Q: What does r2SCAN + a Boltzmann size-effect model give for Ta3AlC2 MAX phase (monocrystalline with (11-20) top facet, current flow in the plane of that facet and normal to [1-100], zero surface specularity) (remark: not checked against measurements; its bulk resistivity comes from a calculation that missed its lab check)?
A: The thin-film resistivity at 295 K and 5 nm thickness is 115 micro-ohm cm, the thin-film resistivity at 295 K and 10 nm thickness is 78.7 micro-ohm cm and the thin-film resistivity at 295 K and 20 nm thickness is 57.9 micro-ohm cm.

Q: What does HSE06 on r2SCAN geometries give for an O atom (neighbours In at 2.03 Å (which has 4 O), In at 2.07 Å (5 O), In at 2.20 Å (6 O); 2.48 Å from the defect) at an O vacancy (charge +1; the missing O was bonded to 2 In and 1 Ga; nearest metals Ga at 1.8 Å, In at 2.1 Å, In at 2.7 Å, In at 2.9 Å and In at 3.7 Å) in amorphous In-Ga oxide (In:Ga = 3:1) (remark: a learned potential made the glass; this form is never the stable one in HSE06)?
A: The site-projected s spin magnetisation (PAW sphere) is 0.003 electrons and the on-site p spin magnetisation within the PAW radius is 0.044 electrons.

Q: What does DFT-HSE06 give for a vacancy of B in h-BN (P63/mmc) (at the measured lattice, charge -1, spin 1, about D3h symmetry, nucleus: B with 3 N at 1.43 to 1.45 Å, 3.81 Å from the atom with the most spin, mean of 3 alike)?
A: The e²qQ/h for ¹¹B is 3.69 MHz, the η_EFG is 0.10, the Voronoi atomic spin population ρ is -0.002 electrons and the spin-up minus spin-down p occupation in the atom's PAW sphere is -0.001 electrons.

Q: What does r2SCAN+rVV10 give for a C atom (in C4H10AlO; bonded to 3 H and Al) of the adsorbed product of the step O-H* + AlMe2(OiPr) → O-AlMe(OiPr)* + CH4 on α-cristobalite SiO2(101) with 4.9 Q³ silanols/nm² (coverage 0.61 × 10¹⁴ cm⁻²) (remark: the product may have lower forms)?
A: The minimum C–H bond length is 1.09 Å, the maximum C–H bond length is 1.10 Å, the r(C-Al) is 1.94 Å and the z − z(top heavy atom of the adsorbate-free surface) is 2.3 Å.

Task: estimate the DFT-r2SCAN result for N segregated to the Σ3 (112)[1-10] coherent twin STGB in body-centred cubic Mo (interstitial segregant, 8.22 atoms/nm² of boundary).
Answer: smallest distance between an nitrogen atom and any molybdenum atom 2.06 Å, Bader charge qB of the N impurity -1.53 e and grain boundary expansion relative to the clean boundary, measured along the boundary normal 0.45 Å

Q: What does r2SCAN with semicore states give for a Zn atom (bonded to 4 O at 1.90 to 2.10 Å) in amorphous InGaZnO4 of low density (4.75 g/cm³) (defect-free, quenched sample 1) (remark: such values missed their lab check; a learned potential made the glass)?
A: The ⁶⁷Zn C_Q is 28.4 MHz.

Q: What does r2SCAN+rVV10 give for a single Cd adatom on suspended graphene with a Stone–Wales (55-77) defect (at the minimum-energy position) (remark: the atom heals the defect)?
A: The out-of-plane distance from the center plane of the sheet is 3.35 Å, the net Bader charge of Cd is 0.03 e, the Hirshfeld spin moment of Cd is 0.00 μ_B, the N↑ − N↓ is 0 μ_B and the shortest Cd–C distance d_min is 3.63 Å.

Q: What does r2SCAN-D4//PBE0-D3(BJ) give for the gas-phase reaction Cu(NMe2) → CuH + MeN=CH2 (remark: not checked against measurements)?
A: The reaction enthalpy at 298 K is 75.9 kJ mol⁻¹.

Q: What does r2SCAN on HSE06 geometries give for an oxygen divacancy (V(O)–V(O)) in alpha-Al2O3 (R-3c) (charge -1, spin 1/2, about Ci symmetry, nucleus: O with 4 Al at 1.86 to 1.96 Å, 3.84 Å from the atom with the most spin, mean of 2 alike) (remark: in a test radical the isotropic part was over 25% off the all-electron value)?
A: The isotropic part of the ¹⁷O hyperfine tensor is -15.2 MHz and the axial component of the ¹⁷O hyperfine tensor, (A∥ − A_iso)/2 is -1.15 MHz.

Task: estimate the r2SCAN+rVV10 result for the band of the antisymmetric B-H stretch of BH2 bonded to two Si (one mode per cell) at the reacting site after the step B2H6(g) → BH3* + BH3(g) (at the two atoms of one dimer (bare Si and bare Si)) on otherwise H-covered Si(001)-2×1 (2.4 nm² cell) (remark: the product may have lower forms).
Answer: harmonic vibrational wavenumber ν̃ 2603 cm⁻¹, anharmonic wavenumber ν̃_anh (Morse approximation) 2500 cm⁻¹ and ω_harm (D in place of H) 1947 cm⁻¹

Q: What does B3LYP-D4/C-PCM give for the seventh transition state in the aqueous cleavage of the Si-N bond of Si(NH2)2(OH)-NHSiH3 (a cluster model of silicon nitride) by water (helped by acetic acid) (3 further explicit waters, etchant at 1 mol/L, associative path; at this point: Si-N breaks)?
A: The interatomic distance r(Si-N) for the bond to the departing group is 2.818 Å and the imaginary frequency magnitude is 58 cm⁻¹.

Task: estimate the r2SCAN+rVV10 on rescaled r2SCAN geometries result for oxygen trapped by the scandium vacancy in ScAl (Pm-3m) (O neighboring 2 Al and 3 Sc, vacancy creation included, reference states: O2(g) for added O, elemental scandium for removed Sc) (remark: not checked against measurements; a site further from the vacancy may bind it more).
Answer: E_sol (no ZPE) -3.67 eV and energy of solution corrected for zero-point vibrations using r2SCAN frequencies -3.64 eV

Task: estimate the DFT-r2SCAN result for m-phase HfO2 (P21/c) containing indium at 12.5% and niobium at 12.5% of all cations (fully relaxed, single Hf24In4Nb4O64 SQS).
Answer: ⟨ε^S⟩, static relative permittivity 19.4, smallest principal component of the clamped static dielectric tensor 15.6, second-largest principal static permittivity at constant strain 20.5 and highest principal static k value at fixed strain 22.1

Q: What does DFT-r2SCAN give for an iron dopant on a carbon site (Fe(C)) in 4H-SiC (4H, C k site, neutral charge state, off-site Fe (interstitial–vacancy-like))?
A: The distance of the iron atom from its nominal lattice position is 1.10 Å.

Task: estimate the LAK on r2SCAN geometries result for an O atom (bonded to 2 In, 1 Ga and 1 Zn; 2.77 Å from the defect) at interstitial H (charge -1; as H on metal; nearest metals Zn at 1.7 Å, Zn at 1.7 Å, In at 2.7 Å, In at 3.2 Å and Zn at 3.4 Å) in amorphous In-Ga-Zn oxide (In:Ga:Zn = 2:1:2) (remark: such values missed their lab check; a learned potential made the glass; usually not the lowest form at this charge; the sign means little, as η is near 1).
Answer: ¹⁷O C_Q -1.66 MHz

Q: What does PBEsol + Landauer transport give for the interface between two Si-terminated fluorite CoSi2(111) slabs with 8.2 interfacial B atoms per nm² (listed bottom first, close-packed rows parallel across the junction, the two leads twinned) (remark: the same calculation in r2SCAN missed its lab check on sharp joins of pure metals; an idealized interface)?
A: The specific resistance is 1.34 fΩ m², the mean probability of electron backscattering at the interface is 52.8 % and the Landauer conductance divided by cross-sectional area is 0.3944 ×10¹⁵ S/m².